Computed values

Y6SiS5 (C2/m); rev-vdW-DF2; electronic DOS in a window of about ±0.4 eV centered on the Fermi energy 0.380 states/eV per atom
HfZr3Nb (P-1), (010) face, 21.0 Å thick film; r²SCAN+SOC; electronic DOS in a window of about ±0.2 eV centered on the Fermi energy 1.210 states/eV per atom
Pd7SiAl8 (Cmmm), middle pair; PET-MAD-S 1.6 (machine-learned potential); pair binding energy (negative = bound) 0.356 eV
K5AuBi2 (R-3m), Rb-on-K substitution (next to 6 Bi and 8 K), 1 in 20; DFT (PBEsol); substitutional energy 0.00 eV
Hf2ZrCo3 (P4/mmm); PET-OMat-S (machine-learned potential); minimum optical phonon frequency ω_min at the Γ point (imaginary modes negative) 61.07 1/cm
GeSiC (P1), As incorporated on the Ge sublattice (As_Ge) (site 3 of 4), sublattice concentration 1/8; DFT (PBEsol); electronic DOS in a window of about ±0.4 eV centered on the Fermi energy 0.186 states/eV per atom
Y5SbSe4 (C2/m), P incorporated on the Se sublattice (P_Se) (site 2 of 2), sublattice concentration 1/20; DFT-LDA (remark: doubtful: it includes the strain energy of another functional's geometry); substitutional energy -0.12 eV
TaNb2N3 (Imm2), W incorporated on the Nb sublattice (W_Nb) (site 2 of 2), sublattice concentration 1/8; r²SCAN+D3(BJ); electronic DOS in a window of about ±0.4 eV centered on the Fermi energy 0.098 states/eV per atom
K3MnH5 (I4/mcm), neutral Mn self-interstitial (Mn_i), supercell size: 36 atoms; DD-RSH-CAM (remark: not the ground state; doubtful); theoretical largest gap near EF 1.949 eV
Sn3As2S6 (P-3); r²SCAN+SOC (remark: doubtful: it includes the strain energy of another functional's geometry); formation energy per atom -0.27 eV/atom
Mn2Fe3Ni2 (C2/m), (100) face, 9.9 Å thick film; r2SCAN meta-GGA (remark: not the ground state); net magnetic moment μ 2.31 μB/atom
Ba2AuIn3Al4 (P-4m2); r2SCAN meta-GGA; electronic DOS in a window of about ±0.4 eV centered on the Fermi energy 0.355 states/eV per atom